hydrogenated amorphous SiC with 42 atomic percent hydrogen (simulated as Si40C44H60), reaction Si-C + HF → Si-F + H-C of one molecule with one Si-C bond, at one 1.9 Å bond picked for a low transition state, with the attacked Si bonded to 4 C, and the leaving C to 4 Si at angles of 86°, 121° and 122° to the bond, at the transition state
functional: r²SCAN+rVV10
remark: the glass is a bond-switching model
imaginary-mode wavenumber with the rest of the host held rigid: 222 cm-1
distance between the attacked Si and the leaving C: 2.10 Å
distance between the attacked Si and the F of the molecule: 2.11 Å
r(F_mol···H_transferred): 1.35 Å
C(leaving)–H(transferred) distance: 1.20 Å

densified amorphous SiO2, reaction Si-O + H2O → Si-OH + H-O of one molecule with one Si-O bond, at one 1.61 Å bond picked as typical, with the attacked Si bonded to 4 O, and the leaving O to 2 Si at an angle of 143° to the bond, at the transition state
functional: r²SCAN+rVV10
remark: the glass is a bond-switching model
imaginary-mode wavenumber with the rest of the host held rigid: 315 cm-1
distance between the attacked Si and the leaving O: 1.87 Å
distance between the attacked Si and the O of the molecule: 1.79 Å
r(O_mol···H_transferred): 1.39 Å
O(leaving)–H(transferred) distance: 1.08 Å

Si52N56H16 supercell representing Si-rich amorphous SiN:H with 13 at% H, reaction Si-N + NH3 → Si-NH2 + H-N of one molecule with one Si-N bond, at one 1.78 Å bond picked for a low transition state, with the attacked Si bonded to 3 N and 1 Si, and the leaving N to 3 Si at angles of 103° and 113° to the bond, at the transition state
functional: r²SCAN+rVV10
remark: the glass is a bond-switching model
imaginary-mode wavenumber with the rest of the host held rigid: 978 cm-1
distance between the attacked Si and the leaving N: 2.39 Å
distance between the attacked Si and the N of the molecule: 1.83 Å
r(N_mol···H_transferred): 1.25 Å
N(leaving)–H(transferred) distance: 1.29 Å

a-SiOCN (11 at.% H, Si40O40N18C10H14 supercell), reaction Si-O + HF → Si-F + H-O of one molecule with one Si-O bond, at one 1.66 Å bond picked as typical, with the attacked Si bonded to 2 O, 1 N and 1 C, and the leaving O to 2 Si at an angle of 120° to the bond, at the transition state
functional: r²SCAN+rVV10
remark: the glass is a bond-switching model; the attacked bond doesn't fully break
imaginary-mode wavenumber with the rest of the host held rigid: 575 cm-1
distance between the attacked Si and the leaving O: 1.78 Å
distance between the attacked Si and the F of the molecule: 2.00 Å
r(F_mol···H_transferred): 1.18 Å
O(leaving)–H(transferred) distance: 1.19 Å

BPSG with an atomic ratio B:P:Si = 3:2:14 (modeled as Si28B6P4O75), reaction Si-O + HF → Si-F + H-O of one molecule with one Si-O bond, at one 1.61 Å bond picked for a low product, with the attacked Si bonded to 4 O, and the leaving O to 1 B and 1 Si at an angle of 130° to the bond, at the transition state
functional: r²SCAN+rVV10
remark: the glass is a bond-switching model
imaginary-mode wavenumber with the rest of the host held rigid: 460 cm-1
distance between the attacked Si and the leaving O: 1.76 Å
distance between the attacked Si and the F of the molecule: 1.94 Å
r(F_mol···H_transferred): 1.18 Å
O(leaving)–H(transferred) distance: 1.17 Å

a-SiBCN (8 at.% H, Si28B24N54C8H10 supercell), reaction Si-C + HF → Si-F + H-C of one molecule with one Si-C bond, at one 1.82 Å bond picked for a low transition state, with the attacked Si bonded to 3 N and 1 C, and the leaving C to 1 B and 2 Si at angles of 106° and 133° to the bond, at the transition state
functional: r²SCAN+rVV10
remark: the glass is a bond-switching model; other bonds change too; the attacked bond doesn't fully break
imaginary-mode wavenumber with the rest of the host held rigid: 51 cm-1
distance between the attacked Si and the leaving C: 1.87 Å
distance between the attacked Si and the F of the molecule: 2.87 Å
r(F_mol···H_transferred): 1.41 Å
C(leaving)–H(transferred) distance: 1.22 Å

organosilicate glass (SiCOH) with one methyl group to three Si (modelled as Si30C10O55H30), reaction Si-CH3 + H2 → Si-H + CH4 of one molecule with one Si-CH3 bond, at one 1.84 Å bond picked for a low transition state, with the attacked Si bonded to 3 O and 1 C, and the leaving C to 3 H and 1 Si at angles of 109°, 110° and 115° to the bond, at the transition state
functional: r²SCAN+rVV10
remark: the glass is a bond-switching model; other bonds change too
imaginary-mode wavenumber with the rest of the host held rigid: 1261 cm-1
distance between the attacked Si and the leaving C: 2.14 Å
Si···H separation of the attacked centre and the guest molecule's attacking atom: 1.68 Å
interatomic distance between the reacting molecule's attacking H and the migrating H: 1.12 Å
C(leaving)–H(transferred) distance: 1.36 Å

a-SiCN:H (39 at.% H, Si36N22C28H54), reaction Si-H + HBr → Si-Br + H2 of one molecule with one Si-H bond, at one 1.49 Å bond picked as typical, with the attacked Si bonded to 2 H and 2 C, and the leaving H to 1 Si, at the transition state
functional: r²SCAN+rVV10
remark: the glass is a bond-switching model
imaginary-mode wavenumber with the rest of the host held rigid: 472 cm-1
distance between the attacked Si and the leaving H: 1.95 Å
distance between the attacked Si and the Br of the molecule: 3.18 Å
r(Br_mol···H_transferred): 2.06 Å
H(leaving)–H(transferred) distance: 0.82 Å